alpha-Al2O3 (space group R-3c), Na on Al's site by DFT-r2SCAN => unpaired electrons (charge -1) 1, unpaired electrons (charge -2) 0.0
bixbyite indium oxide (space group Ia3̄), Pd atom occupying an In lattice site, on the 8a site with 6 O neighbours at a mean 2.18 Å by DFT-r2SCAN (remark: the spin is unsure) => unpaired electrons (charge +1) 0.0, unpaired electrons (charge 0) 1
wurtzite aluminum nitride (space group P6₃mc), Cr interstitial defect by DFT-r2SCAN (remark: a lower state may be missing) => unpaired electrons (charge +3) 3, unpaired electrons (charge +2) 2, unpaired electrons (charge +1) 1, unpaired electrons (charge 0) 0.0, local moment on the Cr atom (charge +3, in its PAW sphere) 2.44 μB, local moment on the Cr atom (charge +2, in its PAW sphere) 1.60 μB
2H-tungsten diselenide (space group P6₃/mmc), Re atom occupying a W lattice site by r2SCAN+rVV10 (remark: the spin is unsure) => unpaired electrons (charge +1) 0.0, unpaired electrons (charge 0) 1, unpaired electrons (charge -1) 0.0, local moment on the Re atom (charge 0, in its PAW sphere) 0.52 μB
ferroelectric orthorhombic zirconia, Si atom occupying a Zr lattice site by DFT-r2SCAN => unpaired electrons (charge 0) 0.0, unpaired electrons (charge -1) 1, unpaired electrons (charge -2) 0.0, local moment on the Si atom (charge -1, in its PAW sphere) 0.34 μB
hexagonal lanthanum oxide, B interstitial defect by DFT-r2SCAN (remark: the spin is unsure; a lower state may be missing) => unpaired electrons (charge +3) 0.0, unpaired electrons (charge -1) 2, unpaired electrons (charge -3) 0.0, local moment on the B atom (charge -1, in its PAW sphere) 0.41 μB
C (space group Fd-3m), interstitial N by DFT-r2SCAN (remark: the spin is unsure; a lower state may be missing) => unpaired electrons (charge +1) 0.0, unpaired electrons (charge 0) 1, unpaired electrons (charge -1) 0.0, local moment on the N atom (charge 0, in its PAW sphere) -0.01 μB
zinc blende boron phosphide (space group F4̄3m), Mg atom occupying a B lattice site by DFT-r2SCAN => unpaired electrons (charge 0) 1, unpaired electrons (charge -1) 0.0, local moment on the Mg atom (charge 0, in its PAW sphere) 0.03 μB
3C-SiC (space group F-43m), Pb on C's site by DFT-r2SCAN (remark: the spin is unsure) => unpaired electrons (charge +1) 1, unpaired electrons (charge 0) 0.0, local moment on the Pb atom (charge +1, in its PAW sphere) 0.22 μB
zinc-blende AlAs (space group F-43m), interstitial W by DFT-r2SCAN (remark: the spin is unsure; a lower state may be missing) => unpaired electrons (charge +3) 3, unpaired electrons (charge +2) 2, unpaired electrons (charge +1) 1, unpaired electrons (charge 0) 0.0, local moment on the W atom (charge +3, in its PAW sphere) 2.04 μB, local moment on the W atom (charge +2, in its PAW sphere) 1.36 μB
m-hafnium oxide, Mo atom occupying a Hf lattice site by DFT-r2SCAN (remark: the spin is unsure) => unpaired electrons (charge +2) 0.0, unpaired electrons (charge +1) 1, unpaired electrons (charge 0) 2, unpaired electrons (charge -1) 3, unpaired electrons (charge -4) 0.0, local moment on the Mo atom (charge +1, in its PAW sphere) 0.87 μB
diamond-cubic germanium (space group Fd3̄m), substitutional Mo atom by DFT-r2SCAN (remark: the spin is unsure) => unpaired electrons (charge 0) 2, local moment on the Mo atom (charge 0, in its PAW sphere) 1.77 μB